{"compound": "an O vacancy in amorphous Sn-Zn oxide (Sn:Zn = 2:1)", "method": "DD-PBE0", "remark": "a learned potential made the glass; not checked against measurements; only 4 of 12 sites gave a value; in r2SCAN it would probably ionise first at most sites; a larger cell would probably lower r2SCAN's barrier at most sites", "σ_sites of the minimum single-hop vacancy hopping barrier, q = 0 [eV]": 0.60}
{"compound": "Cl on O's site in amorphous In-Ga-Zn oxide (In:Ga:Zn = 1:4:1)", "method": "HSE06 hybrid DFT", "remark": "a learned potential made the glass; not checked against measurements; a lower hop is often missed; one hop doesn't show how mobile it is", "std. dev. over sites of the minimum single-hop Cl migration energy, charge state +1 [eV]": 0.35}
{"compound": "interstitial H in amorphous In-Al-Zn-O with an In:Al:Zn atomic ratio of 3:1:2", "method": "HSE06 hybrid DFT", "remark": "a learned potential made the glass; not checked against measurements", "σ over sites of the lowest single-hop barrier, proton hopping to another O, charge +1 [eV]": 0.32}
{"compound": "V_O filled by one H in amorphous In-Ta-O, In:Ta = 5:1", "method": "HSE06 (relaxed in HSE06)", "remark": "a learned potential made the glass; not checked against measurements; in r2SCAN it would probably ionise first at some sites", "σ(E_a,min) over sites for a single metal-to-metal H hop, q = +1 [eV]": 0.54, "standard deviation over sites of the lowest single-hop barrier, charge +1, from H on metal to a hydroxyl [eV]": 0.24}
{"compound": "interstitial H in amorphous In-W oxide (In:W = 14:1)", "method": "HSE06 (relaxed in HSE06)", "remark": "a learned potential made the glass; not checked against measurements", "σ over sites of the lowest single-hop barrier, proton hopping to another O, charge +1 [eV]": 0.23}